Simulation summary

MnHgC4N4S4 [P1], V_{N} (q = 0), relative to the pure elements, supercell of 28 atoms; r2SCAN; defect formation enthalpy ΔHf 2.93 eV
Rh2PdZn9 [P4/mmm], V_{Zn} (q = 0) (site 4 of 4), relative to the pure elements, supercell of 48 atoms; SevenNet-0 (machine-learned potential); defect formation enthalpy ΔHf 0.59 eV